DFT results

rhombohedral Pt₅Cu₃ intermetallic (R-3m) was studied in r²SCAN, where its electrons per atom (filled shells, Pt 5d) equals 9.0, its band centre from the Fermi level (filled shells, Pt 5d) equals -3.45 eV, its electrons per atom (filled shells, Cu 3d) equals 9.8 and its band centre from the Fermi level (filled shells, Cu 3d) equals -2.24 eV. rhombohedral thallium copper neptunium fluoride Tl₂Cu₃NpF₁₂ (R-3m) was studied in r2SCAN+U+rVV10, where its electrons per atom (filled shells, Tl 6s) equals 1.9, its band centre from the valence band top (filled shells, Tl 6s) equals -4.35 eV, its electrons per atom (filled shells, Tl 6p) equals 0.3, its band centre from the valence band top (filled shells, Tl 6p) equals -4.75 eV, its electrons per atom (filled shells, Cu 3d) equals 9.1 and its band centre from the valence band top (filled shells, Cu 3d) equals -4.28 eV.